Simulation summary

Within r2SCAN meta-GGA, TlIO<sub>2</sub>F<sub>2</sub> in Pca2<sub>1</sub> is found to have a calculated E<sub>g</sub> of 3.94 eV. Within r²SCAN+rVV10, Sr2In2Bi2P in C2/m is found to have a principal EFG component V<sub>zz</sub> at the Sr site of 1.35 ×10²¹ V/m², a η of the EFG at Sr of 0.68, a magnitude of the Sr quadrupole coupling constant of 9.96 MHz, a maximum strontium nuclear quadrupole resonance (NQR) frequency of 1.60 MHz, a principal EFG component V<sub>zz</sub> at the In site of -4.58 ×10²¹ V/m² and a η of the EFG at In of 0.03. SrCoGe<sub>2</sub> in R-3m was studied in r2SCAN meta-GGA, where its E<sub>f</sub> equals -0.35 eV atom⁻¹. TaV<sub>5</sub>C<sub>4</sub> in C2/m was studied in r2SCAN meta-GGA, where its elastic constant C<sub>44</sub> equals 156 GPa, its elastic constant C<sub>55</sub> equals 57.3 GPa, its elastic constant C<sub>66</sub> equals 133 GPa, its elastic constant C<sub>15</sub> equals -25.7 GPa, its elastic constant C<sub>25</sub> equals 3.1 GPa and its elastic constant C<sub>35</sub> equals -5.6 GPa.